DFT results

At the PBE level, a (100) slab of CuCrF$_4$ in Cmmm, No. 65 (thickness t = 13.5 Å) shows an E$_{surf}$ of 0.72 J m-2.
At the r2SCAN level, a (100) slab of LaTaO$_4$ in I-4m2, No. 119 (thickness t = 8.0 Å) shows an E$_{surf}$ of 0.51 J m-2.
At the PBEsol level, a (110) slab of HfZrZn in I4mm, No. 107 (thickness t = 6.8 Å) shows an E$_{surf}$ of 1.87 J m-2.
According to SCAN, a (110) slab of fluorite-type SrCl$_2$ in Fm-3m, No. 225 (thickness t = 12.2 Å) (remark: doubtful: it includes the strain energy of another functional's geometry) has an E$_{surf}$ of 0.35 J m-2.
According to rSCAN, a (11-20) slab of Cu$_2$SeBr in R3m, No. 160 (thickness t = 5.8 Å) (remark: doubtful: it includes the strain energy of another functional's geometry) has an E$_{surf}$ of 0.34 J m-2.
According to PET-OMat-S (machine-learned potential), a (10-10) slab of CoNi in R-3m, No. 166 (thickness t = 5.6 Å) has an E$_{surf}$ of 2.45 J m-2.
At the SevenNet-0 (machine-learned potential) level, a (0001) slab of hcp Cu (thickness t = 10.3 Å) shows an E$_{surf}$ of 1.30 J m-2. Experimentally, Cu (Fm-3m) has a mean surface energy of 1.65 J/m² (solid-vapor).
According to PBE, the (001) surface of Ta in Im-3m (6.6 Å film) has an E$_{surf}$ of 2.74 J m-2. In the lab, Ta (Im-3m) shows a mean surface energy of 2.5 J/m² (solid at melting point).
According to PBE+D3, a (10-10) slab of KAgBr$_2$ in P-3m1, No. 164 (thickness t = 3.7 Å) (remark: doubtful: it includes the strain energy of another functional's geometry) has an E$_{surf}$ of 0.26 J m-2.
According to PBEsol, a (101) slab of KAlTe$_2$ in I4/mcm, No. 140 (thickness t = 10.7 Å) has an E$_{surf}$ of 0.37 J m-2.
According to r2SCAN+rVV10, a (101) slab of NaBi in P4/mmm, No. 123 (thickness t = 14.1 Å) (remark: doubtful: it includes the strain energy of another functional's geometry) has an E$_{surf}$ of 0.40 J m-2.
According to PBE, a (001) slab of Zr$_2$TiN$_3$ in I4/mmm, No. 139 (thickness t = 20.3 Å) has an E$_{surf}$ of 1.11 J m-2.
According to PBEsol, a (100) slab of ScAuGe in P4/nmm, No. 129 (thickness t = 7.1 Å) (remark: doubtful: it includes the strain energy of another functional's geometry) has an E$_{surf}$ of 1.02 J m-2.
At the PET-OMAD-S (machine-learned potential) level, a (100) slab of In$_3$NAs$_2$ in Imm2, No. 44 (thickness t = 4.0 Å) shows an E$_{surf}$ of 0.48 J m-2.
At the EAM (force field) level, a (001) slab of Al in Fm-3m, No. 225 (thickness t = 22.2 Å) shows an E$_{surf}$ of 0.94 J m-2. As measured, Al (Fm-3m) has a mean surface energy of 0.98 J/m² (crystal-vapor).
At the r2SCAN+rVV10 level, a (11-20) slab of Al$_4$P$_2$AsSb in R3m, No. 160 (thickness t = 4.0 Å) shows an E$_{surf}$ of 0.73 J m-2.
At the r2SCAN level, a (11-20) slab of CdSiNSb in P3m1, No. 156 (thickness t = 9.8 Å) shows an E$_{surf}$ of 0.40 J m-2.
At the WC level, a (0001) slab of gray antimony (Sb) (thickness t = 7.4 Å) (remark: doubtful: it includes the strain energy of another functional's geometry) shows an E$_{surf}$ of 0.26 J m-2.
According to CHGNet 0.3.0+D3(BJ) (machine-learned potential), a (100) slab of orthorhombic MgSiN$_2$ (thickness t = 5.3 Å) has an E$_{surf}$ of 1.91 J m-2.
At the r2SCAN level, a (001) slab of Th$_2$CeO$_6$ in Immm, No. 71 (thickness t = 11.7 Å) shows an E$_{surf}$ of 1.37 J m-2.
According to PBE, a (100) slab of RuP in Pnma, No. 62 (thickness t = 5.5 Å) (remark: doubtful: it includes the strain energy of another functional's geometry) has an E$_{surf}$ of 2.27 J m-2.
According to PBE, a (101) slab of ordered Al$_{0.5}$In$_{0.5}$ in P4/mmm, No. 123 (thickness t = 7.7 Å) has an E$_{surf}$ of 0.38 J m-2.
At the PBEsol level, the (100) surface of rutile SnO2 in P42/mnm (11.9 Å film) shows an E$_{surf}$ of 1.30 J m-2.
At the PBE level, the (11-20) surface of Si5C in P3m1 (7.2 Å film) shows an E$_{surf}$ of 0.93 J m-2.